| compound | space group | case | method | remark | substitution energy [eV] |
|---|---|---|---|---|---|
| B2 cobalt aluminide | - | silicon dopant on an aluminum site, 1-in-16 replacement | PBEsol | - | -0.13 |
| Ba3AlSb2O9 | P-3m1 | sulfur dopant on an oxygen site (next to 2 Sb), 1-in-18 replacement | mBEEF | doubtful: it includes the strain energy of another functional's geometry | 4.04 |